Task: estimate the r2SCAN+rVV10 result for YAgTa2Te6 in P63/mcm, No. 193.
Answer: enthalpy of formation -0.4 eV per atom

Q: What does r2SCAN meta-GGA give for YAu3O3 in C2/m, No. 12?
A: The enthalpy of formation is -1.4 eV per atom.

Q: What does r2SCAN meta-GGA give for Ge2N in P-1?
A: The enthalpy of formation is 0.0 eV per atom.

Q: What does r2SCAN+rVV10 give for NbSe in P21/m?
A: The enthalpy of formation is -0.8 eV per atom.